First-principles data

crystal & space group & theory & volume per atom [Å3/atom] \\
\hline
Al2 Ni1 Pb2 Pd1 & P$\bar{4}$m2 & DFT (r2SCAN) & 19.8 \\
Cd1 La1 Mg1 & Cmcm & TM & 25.6 \\
Te6 Ti1 Zr2 & C2/m & r2SCAN+D3(BJ) & 29.6 \\
Co2Ni3PtCu8 & C2 & EAM (force field) & 11.5 \\
CsRb3Hg4 & P1 & PET-MAD-S 1.6 (machine-learned potential) & 42.8 \\
Al12 Fe3 Ru1 & Amm2 & hybrid DFT (HSE06) & 15.6 \\
SrNa2Se2 & P-3m1 & DFT (r2SCAN) & 27.7 \\
Ga2Te3Se2 & C2/m & r2SCAN+D4 & 29.5 \\